Computed values

| compound | space group | system | functional | remark | result | expt. |
|---|---|---|---|---|---|---|
| orthorhombic germanium(II) selenide | - | -1% biaxial strain parallel to (001) | LDA | - | calculated VBM–CBM gap 0.71 eV | unstrained GeSe (orthorhombic, Pnma): band gap 1.16 eV |
| BaSrBi2S5 | Cm, no. 8 | - | r²SCAN | - | CBM effective mass 0.41 m_e | - |
| Ta2AlC MAX phase | P63/mmc | - | r²SCAN | without LO-TO splitting | ω_max(Γ) 667 cm-1 | - |
| SrGaP | P3m1, no. 156 | - | BEEF-vdW | - | ΔHf -0.71 eV atom⁻¹ | - |
| RbCrS2 | R3m, no. 160 | +2% biaxial strain parallel to (10-10) | r²SCAN | - | net spin moment 0.75 Bohr magnetons per atom | - |
| CaLuSe2 | R-3m, no. 166 | - | r²SCAN | - | electron-phonon resistivity at 300 K 24.6 μΩ·cm | - |
| In4P2AsSb | R3m, no. 160 | - | PBEsol | - | wavenumber of the lowest-lying optical phonon at the Brillouin zone centre (negative if imaginary) 30.02 cm-1; mean phonon thermal conductivity κph at a temperature of 300 K 10.30 W m⁻¹ K⁻¹; in-plane (⊥ c) lattice thermal conductivity at 300 K 11.64 W m⁻¹ K⁻¹; directionally averaged lattice thermal conductivity at 300 K without isotope scattering 10.33 W m⁻¹ K⁻¹ | - |
| TlScTe2 | R3m, no. 160 | - | HISS | - | CBM effective mass 0.43 m_e | - |